DFT results

formula; space group; functional; correlation contribution to the cohesive energy [eV per atom]
NaMoAsS; R3m; derived from AFQMC on cohesion (with the RPA's size correction); 3.24